When a (110)-oriented slab of In2Cs2As2S (about 12 Å thick (on the ordered crystal's own axes), with Rb for the outermost Cs) is calculated with HSE06, the theoretical electronic band gap is 1.69 eV. We ran HSE12 on the (100) surface of SrRhCoAs2 [I-4m2] (7.8 Å film) and found that its theoretical electronic band gap is 0.00 eV. We ran MGGAC on the (010) surface of InTiF5 [Imm2] (13.4 Å film) and found that its theoretical electronic band gap is 0.81 eV. When the (010) face of Al2GaPSb2 [Cm] (6.3 Å film) is calculated with HSEsol, the theoretical electronic band gap is 0.68 eV. We ran HSE06 on a (100) film of SrPd4Si4 (about 8 Å thick (on the ordered crystal's own axes), with Cu for the outermost Pd) and found that its theoretical electronic band gap is 0.00 eV. When the (110) face of intermetallic Ca2PtAu [P4/mmm] (5.0 Å film) is calculated with optB88-vdW, the theoretical electronic band gap is 0.00 eV. We ran HSE06 on a (10-10) film of Ti4Ir3 (about 13 Å thick, with Zr for the outermost Ti) and found that its theoretical electronic band gap is 0.00 eV. When the (11-20) face of ZnCd4Se2Te3 [R3m] (4.4 Å film) is calculated with HSE06, the theoretical electronic band gap is 2.81 eV.